First-principles data

3C-SiC in No. 216, C on the Si site neighboring C on the Si site, polytype 3C, defect charge +1, total spin 1/2, point group close to Cs; PBEsol on HSE06 geometries; net spin on all the C atoms 0.92 electrons; net spin on all the Si atoms 0.08 electrons